DFT results

Within r2SCAN, ordered Sn0.25Ge0.5Si0.25 (No. 122) (at 300 K) is found to have a median mean free path of heat-carrying phonons of 410 nm, a median phonon group velocity (heat-carrying modes) of 2.5 km s⁻¹ and a κ-weighted median phonon relaxation time of 150 ps.

Within r2SCAN + SOC, hole transport in titanium tin oxide (TiSnO4) (No. 119) is found to have a thermoelectric power at 900 K and a carrier density of 1e+18 cm⁻³ of 853 uV/K, a thermoelectric power at 900 K and a carrier density of 1e+19 cm⁻³ of 655 uV/K, a thermoelectric power at 900 K and a carrier density of 1e+20 cm⁻³ of 457 uV/K and a thermoelectric power at 900 K and a carrier density of 1e+21 cm⁻³ of 259 uV/K.

Within r2SCAN, monoclinic LaTaO4 (P21/c) (at 300 K) is found to have a median mean free path of heat-carrying phonons of 8.5 nm, a median phonon group velocity (heat-carrying modes) of 2.3 km s⁻¹ and a κ-weighted median phonon relaxation time of 3.8 ps.

CsAl(NH2)4 (No. 85) was studied in r2SCAN+rVV10, where its √⟨u_c²⟩ of Cs at 298 K equals 0.176 Å, its rms displacement of Cs perpendicular to c at 298 K equals 0.149 Å, its √⟨u_c²⟩ of Al at 298 K equals 0.127 Å, its rms displacement of Al perpendicular to c at 298 K equals 0.121 Å, its √⟨u_c²⟩ of N at 298 K equals 0.153 Å and its rms displacement of N perpendicular to c at 298 K equals 0.172 Å.

strontium nickel zirconium sulfide (Sr2Ni2ZrS5) (No. 12) was studied in r2SCAN, where its upper limit of the phonon spectrum equals 344 cm⁻¹, its first moment of the normalized phonon density of states equals 185 cm⁻¹, its θ_D (from mean phonon frequency) equals 355 K, its widest phononic band gap equals 16 cm⁻¹, its zero-point energy correction equals 34.4 meV per atom and its c_v at 298 K equals 0.424 J/(g K).

strontium vanadium oxide (Sr8V6O19) (No. 5) was studied in r2SCAN+U and HSE06 (remark: signs depend on the cell's orientation), where its piezoelectric coefficient e34 equals 0.10 C/m² and its piezoelectric coefficient e36 equals 0.02 C/m².

Within r2SCAN and HSE06, CaBi2RuO6 (C2) is found to have a highest polar longitudinal optical phonon frequency of 643 cm⁻¹.

barium indium tungsten oxide (Ba3In2WO9) (No. 71) was studied in r2SCAN, where its Froehlich coupling parameter of the electron polaron equals 5.23, its e⁻ polaron binding energy equals 337 meV, its hole polaron coupling constant (Froehlich alpha) equals 4.20, its polaron binding energy for holes equals 266 meV and its mean LO phonon frequency ω_LO equals 59 meV.

Within r2SCAN, Zr2O(PO4)2 (Cmce) is found to have a root-mean-square displacement of zirconium atoms along a at 298 K of 0.062 Å, an RMS atomic displacement (Zr, b axis, 298 K) of 0.055 Å, a √⟨u_c²⟩ of Zr at 298 K of 0.060 Å, a root-mean-square displacement of phosphorus atoms along a at 298 K of 0.065 Å, an RMS atomic displacement (P, b axis, 298 K) of 0.058 Å and a √⟨u_c²⟩ of P at 298 K of 0.056 Å.

Within r2SCAN, the Al 2p level in σ-Ta2Al (No. 136) (reference: aluminium, in space group 225) is found to have a binding energy relative to the Fermi level of 71.63 eV, a core-level shift of -1.07 eV, an initial-state contribution to the binding energy shift of -1.45 eV and a screening contribution to the core-level shift of 0.38 eV.

Within r2SCAN + SOC, hole transport in Sr2Sb2O2Se3 (No. 12) (remark: The undoped crystal's own electrons and holes change the coefficient by 10 μV/K or more up to 10¹⁸ per cm³ at 900 K, and the second set's often at heavier doping and lower temperature too. Those values hang on the gap, and on giving electrons and holes the same relaxation time. r2SCAN usually makes a gap too narrow. HSE06 gives these bands a gap of 1.12 eV) is found to have a thermoelectric power at 600 K and a carrier density of 1e+18 cm⁻³ of 517 uV/K, a thermoelectric power at 600 K and a carrier density of 1e+19 cm⁻³ of 322 uV/K, a thermoelectric power at 600 K and a carrier density of 1e+20 cm⁻³ of 160 uV/K and a thermoelectric power at 600 K and a carrier density of 1e+21 cm⁻³ of 61 uV/K.

Within r2SCAN, calcium tantalum oxide (Ca3Ta2O8) (No. 64) is found to have an rms vibrational amplitude of calcium along a single axis at T = 298 K of 0.086 Å, an rms vibrational amplitude of tantalum along a single axis at T = 298 K of 0.073 Å and an rms vibrational amplitude of oxygen along a single axis at T = 298 K of 0.097 Å.

Within r2SCAN, calcium magnesium zinc oxide (CaMg6ZnO8) (No. 123) (at 600 K) is found to have a median mean free path of heat-carrying phonons of 21 nm, a median phonon group velocity (heat-carrying modes) of 5.3 km s⁻¹ and a κ-weighted median phonon relaxation time of 3.8 ps.

Holes in NaLi2AsO4 (Pmn21) was studied in HSE06 + SOC (remark: The holes are so heavy that they may hop rather than move in bands, which the calculation assumes), where its thermoelectric power at 600 K and a carrier density of 1e+18 cm⁻³ equals 847 uV/K, its thermoelectric power at 600 K and a carrier density of 1e+19 cm⁻³ equals 649 uV/K, its thermoelectric power at 600 K and a carrier density of 1e+20 cm⁻³ equals 451 uV/K and its thermoelectric power at 600 K and a carrier density of 1e+21 cm⁻³ equals 259 uV/K.

Hole transport in strontium gold arsenide (Sr2AuAs) (No. 225) was studied in HSE06 + SOC, where its peak relaxation-time-normalized power factor at 300 K with S at least 100 μV K⁻¹ in absolute value equals 14 ×10¹⁰ W/(m K² s) and its peak relaxation-time-normalized power factor at 600 K with S at least 100 μV K⁻¹ in absolute value equals 68 ×10¹⁰ W/(m K² s).

SrHfGeO5 (No. 15) (at 600 K) was studied in r2SCAN, where its phonon thermal conductivity equals 1.6 W m⁻¹ K⁻¹, its κ_L (isotopically pure) equals 1.6 W m⁻¹ K⁻¹, its lattice thermal conductivity at a grain size of 100 nm equals 1.4 W m⁻¹ K⁻¹, its phonon thermal diffusivity D_ph equals 0.57 mm²/s, its constant-volume heat capacity equals 2.74 MJ/(m³ K) and its anharmonic phonon line width in % of frequency (heat-capacity-weighted average) equals 7.0.

Within r2SCAN, calcium platinum nitride (Ca8PtN4) (No. 216) is found to have an average second-order on-site IFC of Ca atoms of 105 N/m, an average second-order on-site IFC of Pt atoms of 79 N/m and an average second-order on-site IFC of N atoms of 104 N/m.

Within r2SCAN, ordered BeSe0.5S0.5 (No. 115) is found to have a mean phonon frequency ⟨ω⟩ for Be atoms of 493 cm⁻¹, a mean phonon frequency ⟨ω⟩ for Se atoms of 179 cm⁻¹ and a mean phonon frequency ⟨ω⟩ for S atoms of 287 cm⁻¹.

Within HSE06 + SOC, electrons in Cu2Al2Se3S (C2) is found to have a thermoelectric power at 300 K and a carrier density of 1e+18 cm⁻³ of -280 uV/K, a thermoelectric power at 300 K and a carrier density of 1e+19 cm⁻³ of -111 uV/K and a thermoelectric power at 300 K and a carrier density of 1e+20 cm⁻³ of -36 uV/K.

Within r2SCAN + SOC, electrons in the conduction band of ZnGa2Te2S2 (No. 1) is found to have a thermoelectric power at 600 K and a carrier density of 1e+18 cm⁻³ of -536 uV/K, a thermoelectric power at 600 K and a carrier density of 1e+19 cm⁻³ of -343 uV/K, a thermoelectric power at 600 K and a carrier density of 1e+20 cm⁻³ of -182 uV/K and a thermoelectric power at 600 K and a carrier density of 1e+21 cm⁻³ of -77 uV/K.

Within r2SCAN + SOC, hole transport in β-lithium gallate is found to have a thermoelectric power at 900 K and a carrier density of 1e+18 cm⁻³ of 816 uV/K, a thermoelectric power at 900 K and a carrier density of 1e+19 cm⁻³ of 618 uV/K, a thermoelectric power at 900 K and a carrier density of 1e+20 cm⁻³ of 420 uV/K and a thermoelectric power at 900 K and a carrier density of 1e+21 cm⁻³ of 232 uV/K.

Within r2SCAN+rVV10, ZnGaAlTeSe3 (P1) (at 600 K) is found to have an a-axis lattice thermal conductivity of 3.4 W m⁻¹ K⁻¹, a lattice thermal conductivity κ_l in the b direction of 3.3 W m⁻¹ K⁻¹ and a lattice thermal conductivity along [001] of 4.2 W m⁻¹ K⁻¹.

InGeSe (No. 166) (at 600 K) was studied in r2SCAN+rVV10, where its κ_L along a in a single 100 nm grain equals 4.7 W m⁻¹ K⁻¹, its b-axis lattice thermal conductivity of a single 100 nm grain equals 4.7 W m⁻¹ K⁻¹ and its intragranular κ_lat along the c axis (grain size 100 nm) equals 0.53 W m⁻¹ K⁻¹.

NaSi2N3 (No. 36) was studied in r2SCAN, where its rms vibrational amplitude of sodium along a single axis at T = 0 K equals 0.059 Å, its rms vibrational amplitude of silicon along a single axis at T = 0 K equals 0.038 Å and its rms vibrational amplitude of nitrogen along a single axis at T = 0 K equals 0.050 Å.

Within r2SCAN+rVV10, CsSn2Cl5 (I4/mcm) (remark: has imaginary modes) is found to have a most imaginary phonon frequency of -37 cm⁻¹, an upper limit of the phonon spectrum of 265 cm⁻¹ and a frequency of the highest longitudinal optical (LO) mode at the Γ point of 265 cm⁻¹.

monoclinic Ga2S3 (Cc) (at 300 K) was studied in r2SCAN, where its phonon frequency below which 50% of the heat is carried for a grain size of 100 nm equals 60 cm⁻¹ and its phonon frequency below which 90% of the heat is carried for a grain size of 100 nm equals 120 cm⁻¹.

Pm2O3 (P-3m1) was studied in r2SCAN, where its position of the strongest infrared absorption band equals 208 cm⁻¹, its infrared intensity I_IR of the strongest IR-active phonon equals 1769 km/mol, its total infrared intensity equals 4323 km/mol and its highest polar longitudinal optical phonon frequency equals 599 cm⁻¹.

ScCrN2 (R-3m) was studied in r2SCAN and HSE06, where its high-frequency dielectric constant equals 9.06, its ε_0 − ε_∞ equals 12.8, its refraction index equals 3.01, its optical anisotropy Δn equals 0.018, its normal-incidence reflectivity from ε_∞ equals 0.251 and its electronic polarizability equals 6.94 Å³ per formula unit.

Within r2SCAN, SrGeIrO6 (No. 163) is found to have an average second-order on-site IFC of Sr atoms of 96 N/m, an average second-order on-site IFC of Ge atoms of 369 N/m, an average second-order on-site IFC of Ir atoms of 772 N/m and an average second-order on-site IFC of O atoms of 235 N/m.

Within HSE06, BaCo2(PO4)2·H2O (No. 5) is found to have a high-frequency dielectric constant of 2.85, a refraction index of 1.69, an optical anisotropy Δn of 0.023, a normal-incidence reflectivity from ε_∞ of 0.065 and an electronic polarizability of 17.1 Å³ per formula unit.

Hole transport in ordered Hg0.4Cd0.4Zn0.2Se (No. 119) was studied in r2SCAN + SOC (remark: The undoped crystal's own electrons and holes change the coefficient by 10 μV/K or more up to 10¹⁹ per cm³ at 600 K and up to 10²⁰ at 900 K, and the second set's often at heavier doping and lower temperature too. Those values, of which some even have their sign reversed, hang on the gap, and on giving electrons and holes the same relaxation time. r2SCAN usually makes a gap too narrow. HSE06 gives these bands a gap of 0.68 eV), where its thermoelectric power at 300 K and a carrier density of 1e+18 cm⁻³ equals 461 uV/K, its thermoelectric power at 300 K and a carrier density of 1e+19 cm⁻³ equals 282 uV/K, its thermoelectric power at 300 K and a carrier density of 1e+20 cm⁻³ equals 134 uV/K and its thermoelectric power at 300 K and a carrier density of 1e+21 cm⁻³ equals 42 uV/K.

Rb2ZnBr4 (P21/c) was studied in r2SCAN and r2SCAN+rVV10, where its high-frequency dielectric constant equals 2.83, its ε_0 − ε_∞ equals 3.39, its refraction index equals 1.68, its optical anisotropy Δn equals 0.015, its normal-incidence reflectivity from ε_∞ equals 0.065 and its electronic polarizability equals 21.5 Å³ per formula unit.